GFN1-xTB (tight binding) predicts that CuPt-ordered In$_{0.5}$Al$_{0.5}$P in R3m (-2% biaxial strain in the (0001) plane) has an energy relative to the unstrained cell of 8.237 meV/atom and a mean in-plane stress, positive in tension of -2.841 GPa. GFN1-xTB (tight binding) predicts that cubic BAs in F-43m (-1.5% uniaxial strain along [001]) has an energy relative to the unstrained cell of 2.261 meV/atom and a uniaxial stress, positive in tension of -3.668 GPa. PET-OMAD-S (machine-learned potential) predicts that Nb in Fddd (-0.75% biaxial strain in the (010) plane) has an energy relative to the unstrained cell of 1.057 meV/atom and a mean in-plane stress, positive in tension of -1.303 GPa. DFT-r2SCAN predicts that SnPtScLi in F$\bar{4}$3m (+3% biaxial strain in the (001) plane) has an energy relative to the unstrained cell of 13.71 meV/atom and a mean in-plane stress, positive in tension of 4.297 GPa.